Task: estimate the DFT-r2SCAN result for Zr4NbGa3 (I4/mcm).
Answer: volume 19.3 Å³ per atom

Task: estimate the r2SCAN+U result for SrFe(TeO3)2 (C2/c).
Answer: nearest neighbours (Te–O) 1.84 Å, nearest neighbours (Fe–O) 2.01 Å and nearest neighbours (Sr–O) 2.50 Å

Q: What does DFT-r2SCAN give for La$_{5}$Pt$_{2}$O$_{12}$ (C2/m, #12)?
A: The electrons per atom (filled shells, La 5d) is 1.1, the band centre from the Fermi level (filled shells, La 5d) is -2.49 eV, the electrons per atom (filled shells, La 4f) is 0.2, the band centre from the Fermi level (filled shells, La 4f) is -1.63 eV, the electrons per atom (filled shells, Pt 5d) is 7.5 and the band centre from the Fermi level (filled shells, Pt 5d) is -4.19 eV.

Task: estimate the r2SCAN+U result for Sr$_{10}$Mg$_{2}$Fe$_{3}$Mo$_{5}$O$_{30}$ (P-1, #2).
Answer: energy above hull 5 meV/atom and density 5.52 g/cm³

Task: estimate the DFT-r2SCAN result for PbHoCuSe3 (Pnma).
Answer: elastic constant (C11) 98.5 GPa, elastic constant (C12) 24.0 GPa, elastic constant (C13) 34.5 GPa, elastic constant (C22) 112 GPa, elastic constant (C23) 37.1 GPa and elastic constant (C33) 75.6 GPa

Q: What does DFT-r2SCAN give for Rh$_{6}$Ga$_{5}$Sn (Cmmm, #65)?
A: The mean Bader basin volume (Rh) is 16.5 Å³, the mean Bader basin volume (Ga) is 11.2 Å³ and the mean Bader basin volume (Sn) is 14.5 Å³.

Task: estimate the r2SCAN+U shifted to the HSE06 gap result for Mg30MnVO32 (P4/mmm).
Answer: onset of direct absorption at 1 per μm 4.14 eV, calculated onset above band gap 0.99 eV, onset of direct absorption at 10 per μm 4.18 eV, direct absorption at 589 nm 0.00 per μm and efficiency of an ideal solar cell 0.5 μm thick by direct absorption 0.0 %

Q: What does r2SCAN+rVV10 give for the 121Sb Mössbauer spectrum of Sr4SbAs2 (I-42d)?
A: The isomer shift against InSb (Sb) is 0.99 mm/s, the quadrupole coupling (Sb) is -2.19 mm/s, the field gradient Vzz (Sb) is 4.98 ×10²¹ V/m² and the field gradient's asymmetry (Sb) is 0.00.

Task: estimate the DFT-r2SCAN result for La$_{3}$Y$_{3}$Au$_{4}$ (Amm2, #38).
Answer: electrons per atom (filled shells, La 5d) 2.4, band centre from the Fermi level (filled shells, La 5d) -1.93 eV, electrons per atom (filled shells, La 4f) 0.2, band centre from the Fermi level (filled shells, La 4f) -1.86 eV, electrons per atom (filled shells, Y 4d) 1.9 and band centre from the Fermi level (filled shells, Y 4d) -1.58 eV

Q: What does DFT-r2SCAN give for La$_{2}$NiPd$_{3}$Sn$_{4}$ (P-4m2, #115)?
A: The mean Bader basin volume (La) is 23.4 Å³, the mean Bader basin volume (Ni) is 17.2 Å³, the mean Bader basin volume (Pd) is 22.6 Å³ and the mean Bader basin volume (Sn) is 22.7 Å³.

Q: What does DFT-r2SCAN give for Ti4Sb2N (I4/mmm)?
A: The field gradient Vzz (Sb) is -2.33 ×10²¹ V/m², the field gradient's asymmetry (Sb) is 0.11, the quadrupole coupling size (Sb) is 30.6 MHz, the highest NQR line (Sb) is 9.16 MHz, the field gradient Vzz (N) is 0.90 ×10²¹ V/m² and the field gradient's asymmetry (N) is 0.12.

Q: What does DFT-r2SCAN give for Ti$_{2}$NbRu (P4/mmm, #123)?
A: The unscreened plasma energy of free electrons is 5.08 eV, the least unscreened plasma energy over polarisations is 3.62 eV, the lowest plasmon is 10.46 eV, the sunlight absorbed by an opaque piece is 39 %, the daylight through a 10 nm film is 15 % and the width of hyperbolic range is 0.00 eV.

Q: What does DFT-r2SCAN give for Mg$_{5}$Rh$_{4}$Au (P4/mmm, #123)?
A: The mean Bader basin volume (Mg) is 5.2 Å³, the mean Bader basin volume (Rh) is 24.9 Å³ and the mean Bader basin volume (Au) is 26.7 Å³.

Q: What does DFT-r2SCAN give for Y2Ni2Ir (C2/c)?
A: The formation energy is -0.55 eV per atom.

Task: estimate the DFT-r2SCAN result for CeEuCoH$_{6}$ (F-43m, #216).
Answer: volume 10.5 Å³ per atom

Task: estimate the DFT-r2SCAN result for ErYCu2O2S2 (P4mm).
Answer: distance to the next valence band 0.00 eV

Q: What does r2SCAN+SOC give for VZn$_{5}$ (Cmmm, #65)?
A: The magnetic anisotropy constant is 0.077 MJ/m³ and the magnetic anisotropy energy is 0.040 meV per magnetic atom.

Task: estimate the DFT-r2SCAN result for CaCuAlGe2 (I-4m2).
Answer: formation energy -0.38 eV per atom

Task: estimate the r2SCAN+U result for Zn$_{2}$Al$_{3}$CrO$_{8}$ (R-3m, #166).
Answer: shear modulus 104 GPa, Young's modulus 268 GPa, Poisson ratio 0.29, density 4.82 g/cm³, hydrostatic bulk modulus 208 GPa and universal anisotropy index 0.58

Task: estimate the r2SCAN+rVV10 result for TlNiNpSe$_{3}$ (P2$_{1}$/m, #11).
Answer: sizes of spin moments (with spin-orbit coupling, Ni) 1.07 μB, sizes of spin moments (with spin-orbit coupling, Np) 3.22 μB and sizes of spin moments (with spin-orbit coupling, Se) 0.11 μB

Q: What does DFT-r2SCAN give for ZrNiAuAl (P6$_{3}$mc, #186)?
A: The states at Fermi level with spin-orbit coupling is 0.49 per eV per atom.

Task: estimate the r2SCAN+rVV10 result for CsNa$_{2}$Cl$_{3}$ (Immm, #71).
Answer: mean electron effective mass 0.45 electron masses

Q: What does DFT-r2SCAN give for ScTiCu4ZnAl (P4/mmm)?
A: The reflectance (450 nm) is 38 %, the reflectance (550 nm) is 40 %, the reflectance (633 nm) is 48 % and the reflectance (650 nm) is 50 %.

Q: What does r2SCAN+rVV10 give for ordered K$_{0.5}$Na$_{0.5}$YCl$_{4}$ (P2/m, #10)?
A: The nearest neighbours (Y–Cl) is 2.58 Å, the nearest neighbours (Na–Cl) is 2.74 Å and the nearest neighbours (K–Cl) is 2.97 Å.